First-principles data

Sc3HfAg4 [No. 139], ordered, space group I4/mmm, 42% unlike pairs
functional: PBEsol
formation energy: -0.21 eV per atom

YLuCu2Si2 [No. 187]
functional: GAM
remark: doubtful: it includes the strain energy of another functional's geometry
formation energy: -0.43 eV per atom